Simulation summary

Compound & Symmetry & System & Functional & Remark & Result \\
\hline
CoNi$_2$Te$_2$ & Ibam, No. 72 & - & GGA-PBEsol & - & DOS within ~0.2 eV of E$_F$ 0.544 states/eV per atom \\
TiPd$_5$Sb & P4/mmm, No. 123 & lead substitutional on antimony, 1 in 4 & OFR2 & doubtful: it includes the strain energy of another functional's geometry & substitution energy E$_{sub}$ 0.4 eV \\
NiB$_4$ & R$\bar{3}$m, No. 166 & nitrogen substitutional on boron (7-fold site), 1 in 52 & r²SCAN & - & DOS within ~0.4 eV of E$_F$ 0.157 states/eV per atom \\
Sc$_6$MgZnO$_2$ & Fm$\bar{3}$m, No. 225 & - & GGA-PBEsol & - & DOS within ~0.4 eV of E$_F$ 0.601 states/eV per atom; arithmetic mean of the Voigt and Reuss shear moduli 74.10 GPa; E$_{Hill}$ 178.2 GPa; highest Gamma-point phonon wavenumber of the calculated cell 466.9 cm-1; Sc$_3$ZnO–Sc$_3$MgO mixing energy (Pm$\bar{3}$m endmembers as reference) 11.65 meV atom⁻¹; ν$_H$ 0.202 \\